Calculations on a neutral Li interstitial in Rb2KOCl in Cmcm (30-atom cell) with r²SCAN yield a largest shift of a host atom of 0.776 Å.
Calculations on N(i)^0 in monoclinic WGeAs in #12 (36 atoms per supercell) with r²SCAN yield a largest shift of a host atom of 0.242 Å.
With r²SCAN, we obtain for a neutral O interstitial in Ti2TaW2N5 in P3m1 (40-atom cell) a largest shift of a host atom of 0.152 Å.
With r²SCAN, we obtain for C(i)^0 in tetragonal HfTi2Ge2 in #127 (30 atoms per supercell) a largest shift of a host atom of 0.341 Å.
Calculations on N(i)^0 in 1T-platinum diselenide (27 atoms per supercell) with r2SCAN+D3(BJ) yield a largest shift of a host atom of 0.530 Å.
Calculations on H(i)^0 in monoclinic CaSb2O4 in #12 (28 atoms per supercell) with r2SCAN+D3(BJ) yield a largest shift of a host atom of 0.487 Å.
With r²SCAN, we obtain for a neutral He interstitial in MgTlO6I in P312 (27-atom cell) a largest shift of a host atom of 0.059 Å.
Calculations on Zn(i)^0 in rhombohedral Cd4Zn3S4Se3 in #160 (42 atoms per supercell) with r²SCAN yield a largest shift of a host atom of 0.423 Å.
Calculations on N(i)^0 in rhombohedral Hf2Te3 in #148 (30 atoms per supercell) with r²SCAN yield a largest shift of a host atom of 0.533 Å.
With r²SCAN, we obtain for Zn(i)^0 in monoclinic Hf3Pt2PdZnIn2 in #8 (27 atoms per supercell) a largest shift of a host atom of 0.565 Å.
Calculations on a neutral Ga vacancy (site 4 of 6) in Ga6Al2N5P3 in Pm (32-atom cell) with r²SCAN yield a largest shift of a host atom of 0.949 Å.
With r²SCAN, we obtain for Cu(i)^0 in rhombohedral GaAlSb2 in #160 (32 atoms per supercell) a largest shift of a host atom of 0.108 Å.
Calculations on Al(i)^0 in monoclinic In2GaAlP4 in #7 (32 atoms per supercell) with r²SCAN yield a largest shift of a host atom of 1.612 Å.
With r²SCAN, we obtain for O(i)^0 in triclinic Hg10SSeTe8 in #1 (40 atoms per supercell) a largest shift of a host atom of 1.020 Å.
Calculations on He(i)^0 in cubic Rh (rhodium metal) in #225 (27 atoms per supercell) with r²SCAN yield a largest shift of a host atom of 0.136 Å.
Calculations on a neutral He interstitial in NaO in P63/mmc (32-atom cell) with r²SCAN yield a largest shift of a host atom of 0.065 Å.
Calculations on H(i)^0 in rhombohedral MgZn6Se7 in #160 (42 atoms per supercell) with r²SCAN yield a largest shift of a host atom of 0.399 Å.
Calculations on a neutral Cu interstitial in Si2GeSn in P1 (32-atom cell) with r²SCAN yield a largest shift of a host atom of 0.132 Å.
Calculations on K(i)^0 in trigonal KMnSbCl6 in #149 (27 atoms per supercell) with r²SCAN yield a largest shift of a host atom of 0.504 Å.
With r²SCAN, we obtain for a neutral H interstitial in In5AlN2As4 in P3m1 (36-atom cell) a largest shift of a host atom of 0.700 Å.
Calculations on V(Si)^0 (9-fold site) in orthorhombic Y3GaSi3 in #44 (35 atoms per supercell) with r²SCAN yield a largest shift of a host atom of 0.169 Å.
Calculations on Co(i)^0 in trigonal SrCoAsO6 in #149 (27 atoms per supercell) with HSE06 yield a largest shift of a host atom of 0.260 Å.
Calculations on B(i)^0 in tetragonal BaMgGa3 in #119 (25 atoms per supercell) with r²SCAN yield a largest shift of a host atom of 0.693 Å.
With PBEsol, we obtain for V(Cl)^0 (next to 2 Gd) in monoclinic Gd2SCl4 in #15 (28 atoms per supercell) a largest shift of a host atom of 0.315 Å.